According to ωB97X-D3(BJ), gaseous Ir(NMe2) (name: (dimethylamido)iridium) has a r(Ir-N) of 1.849 Å.

According to r2SCAN, orthorhombic antipolar ZrO2 (space group No. 61, Pbca) containing gadolinium on 6.25% of its cation sites and charge-balancing oxygen vacancies on 1.56% of its O sites (epitaxially strained to the (001) plane of the polar phase at +1% biaxial strain, in its own lowest-energy orientation, single Zr30Gd2O63 SQS) (remark: not checked against measurements) has an energy relative to the polar orthorhombic Pca2_1 film of -6.7 meV per formula unit.

According to transition-state theory on r²SCAN+rVV10, MoO2Cl2 adsorbed on a full inhibitor layer of aniline (bound by aniline + OH* → C6H6N* + H2O; 2.7 per nm²) on a-MoO3 surface (4.1 OH nm⁻²) representing the native oxide of molybdenum (1.46 nm² of surface per supercell) (remark: not checked against measurements; one patch of a glass that a learned potential made; with estimated vibrations) has an Arrhenius activation energy E_a,des for desorption of the intact molecule, T = 400 °C of 0.81 eV, a log10 of the pre-exponential for desorption of the adsorbed molecule without reaction, in s⁻¹, at 400 °C of 18.1, a log10 of the molecular desorption rate constant in s⁻¹ at 250 °C of 10.3, a log10 of the molecular desorption rate constant in s⁻¹ at 400 °C of 12.0 and a log10 of the molecular desorption rate constant in s⁻¹ at 550 °C of 13.1.

At the harmonic transition-state theory on RPBE//rev-vdW-DF2 level, the reaction Al(N(CH3)2)2I* → Al(N(CH3)2)2* + I* on Al-terminated Al3Ta(110) shows a base-10 logarithm of the forward reaction rate constant in s⁻¹ at 200 °C of 9.6, a base-10 logarithm of the forward reaction rate constant in s⁻¹ at 300 °C of 10.2, a base-10 logarithm of the forward reaction rate constant in s⁻¹ at 400 °C of 10.6, a lg(k_rev/s⁻¹) at 300 °C, site-normalised, unit coverages of 10.7 and a log10 of the reaction probability per gas-surface collision at 300 °C of 0.0.